Simulation summary

## Ru$_5$Th$_2$B$_4$ (space group Fmmm), substrate: Si(001)
r2SCAN results
in-plane strain for the best simple epitaxial match to the silicon (001) substrate: 13.6 %
smallest commensurate supercell area on Si(001) with at most 2% strain: 178 Å²